According to r2SCAN+rVV10, Ba6IrP (P-31m) has a net magnetization of 0.09 Bohr magnetons per atom. At the r2SCAN+rVV10 level, Ti3VTe8 (R-3m) shows a net magnetization of 0.14 Bohr magnetons per atom.